CuGa2AsS2 (I-4m2) / the Bethe-Salpeter equation for an X-ray absorption spectrum (on r2SCAN's bands) / X-ray absorption cross section at the first maximum of the sulfur K edge from the Bethe–Salpeter equation: 0.24 Mb
HoAlO3 (#62) / HSE (remark: 4f levels left out) / computed band gap: 7.63 eV
GaAlN2 (Pna21), temperature: 300 / r²SCAN / κ_L,c(300 K) from DFT (r2SCAN) + phonon BTE: 109.07 W/mK
Sc3SeS2 (P63/mmc) / r²SCAN / computed band gap: 0.00 eV
Al2GeSe (#122) / r2SCAN+rVV10 / largest eigenvalue of κ_lat (r2SCAN, phonon BTE, T = 300 K): 24.37 W/mK
AgAuTe4 (P2/c), (11-1) surface / r2SCAN+rVV10 / γ_surf: 0.47 J m-2
TaNi4Al3 (#166) / r²SCAN / cell volume per atom: 12.5 Å^3/atom
WAl12 (#204) / r²SCAN / B_0: 96 GPa
Ba8HfTi7O24 (110) surface (#107) / r2SCAN+rVV10 / γ_surf: 1.62 J m-2
Nb2Te9 (P-1), temperature: 300, bands: hse06, carriers: holes, doping: 19 / AMSET without the carriers' screening of phonons (r2SCAN's bands fitted to HSE06's, with spin-orbit coupling) / AMSET thermopower at 300 K for 10¹⁹ cm⁻³ hole doping: 385 uV/K / AMSET-calculated p-type power factor maximized over carrier concentration at 300 K: 3.5 μW/(cm K²) / maximum p-type power factor along the best axis at 300 K from AMSET: 5.3 μW/(cm K²) / thermoelectric power factor (PF) anisotropy ratio, best/worst axis, with hole doping optimized for the best axis (AMSET, T = 300 K): 2.4 / p-type zT_max at 300 K for an assumed κ_lat: 0.10
K2Cu3Ge5O14 (#2) / r2SCAN+U+rVV10 (remark: without scattering by spins) / a-axis lattice thermal conductivity κ_lat at 300 K (r2SCAN+U, phonon BTE): 2.07 W/mK / lattice thermal conductivity along the b axis at 300 K (BTE, r2SCAN+U): 2.29 W/mK / lattice thermal conductivity along the c axis at 300 K (BTE, r2SCAN+U): 2.21 W/mK / r2SCAN+U BTE mean phonon thermal conductivity at 300 K neglecting phonon-isotope scattering: 2.43 W/mK / lattice thermal conductivity along the most conductive direction at 300 K (dispersion-corrected r2SCAN+U): 3.32 W/mK
Cs2HgTe (#225) / HSE / computed band gap: 2.44 eV
rock salt PaAs / r²SCAN / G-modulus: 64 GPa / E: 163 GPa
MgBe2Se3 (#36) / r²SCAN / formation energy: -1.08 eV atom⁻¹
PaTaO5 (#57) / r²SCAN / magnetic moment per atom: 0.00 μ_B/atom
half-Heusler YPdSb (F-43m) / r²SCAN / magnetic moment per atom: 0.00 μ_B/atom